Calculated properties

| compound | case | method | remark | log10(net TOF / s⁻¹) at 250 °C, without competing reactions | log10(net TOF / s⁻¹) at 400 °C, without competing reactions | log10(net TOF / s⁻¹) at 550 °C, without competing reactions |
|---|---|---|---|---|---|---|
| hydroxylated (-111) surface of monoclinic HfO2 with terminal and bridging OH coverages of 2.3 and 2.3 nm⁻², respectively | reaction MoO2Cl2 → MoO2Cl* + Cl* at a full inhibitor layer of butanethiol (bound by BuSH + OH* → C4H9S* + H2O; 3.8 per nm²), 1.31 nm² supercell, gas pressure 10 Pa | transition-state theory on rev-vdW-DF2//r2SCAN+rVV10 | not checked against measurements; from a constrained structure, not a true saddle; in the adsorbed product the ligand only bridges to the surface; the product can fall back, so it assumes a further step that takes 1 s; the top may be a constrained point on the way into the layer; the top of the way in, as none of the reaction's own was located; with estimated vibrations | -4.2 | -6.2 | -7.5 |